Computed values

formula; space group; functional; remark; result
FrZnVF6; Imma; r2SCAN+U; -; "nearest-neighbour bond length d(V–F) 1.91 Å; nearest-neighbour bond length d(Zn–F) 1.97 Å; nearest-neighbour bond length d(Fr–F) 3.15 Å"
Ni12Ge3Si; P4/mmm; DFT-r2SCAN; metallic, and in good metals electrons carry most of the heat; "ratio of bulk modulus to shear modulus 2.20; longitudinal elastic wave velocity (v_l) 6.25 km/s; transverse wave speed c_T 3.32 km/s; average acoustic velocity 3.71 km/s; Debye temperature θ_D 499 K; minimal lattice thermal conductivity (k_min) 1.5 W/m-K"
Sr8PtN4; R-3m; r2SCAN+rVV10; -; "interband part of Im ε(ω) at a photon energy of 0.5 eV 12; interband part of Im ε(ω) at a photon energy of 0.75 eV 7.5; interband part of Im ε(ω) at a photon energy of 1 eV 5.5; interband part of Im ε(ω) at a photon energy of 1.25 eV 4.3; interband part of Im ε(ω) at a photon energy of 1.5 eV 3.9; interband part of Im ε(ω) at a photon energy of 2 eV 5.9"
VPd6Au5; Immm; DFT-r2SCAN; -; "avg. Bader charge (V) 1.34 e; avg. Bader charge (Pd) -0.06 e; avg. Bader charge (Au) -0.19 e"
TiV2Ru; Immm; DFT-r2SCAN; -; "absorption cross section per unit volume of a small sphere in water from 400 to 700 nm 8.4 μm²/μm³; absorption cross section per unit volume of a small sphere in water from 700 to 1350 nm 3.4 μm²/μm³"
Y3Rh7Zn2; R-3m; DFT-r2SCAN; -; "Y 4d contribution to N(E_F) in states per eV per Y atom 0.45; Rh 4d contribution to N(E_F) in states per eV per Rh atom 0.67; Zn 3d contribution to N(E_F) in states per eV per Zn atom 0.022"
MgZrAgSn; Pmmm; DFT-r2SCAN; -; "plasma frequency ω_p 4.36 eV; v_F,rms 6.30 ×10⁵ m/s; ρ_0 × λ 17.2 ×10⁻¹⁶ Ω m²; minimum plasma energy ħω_p 3.27 eV; maximum plasma frequency 5.04 eV; ρλ product along the best axis 12.9 ×10⁻¹⁶ Ω m²"
Ba3YbRuIrO9; P6_3mc; DFT-r2SCAN; -; formation energy -2.38 eV/atom